Simulation summary

The (011) surface of La5V3O7S6 [Pmmn] (ending in LaOS over O) was studied in r²SCAN, where its Δz of surface La (positive away from the slab center) equals -0.18 Å, its Δz of surface S (positive away from the slab center) equals 0.06 Å and its Δz of surface O (positive away from the slab center) equals -0.12 Å.

Within r²SCAN, tetragonal Bi2HoO4Cl (102) [No. 123] (outermost layer O, subsurface O and Bi, from the bulk band edges) (remark: 4f levels left out) is found to have an ionization potential of 6.0 eV.

Within r²SCAN, tetragonal Pt12Si5 (110) [No. 87] (outermost layer Pt, subsurface Si) is found to have a Δz of surface Pt (positive away from the slab center) of -0.24 Å.

Within HSE06, the (101) surface of Ba2ReO5 [Pnma] (ending in 2 O over Ba, from the bulk band edges) is found to have an ionization potential of 3.0 eV.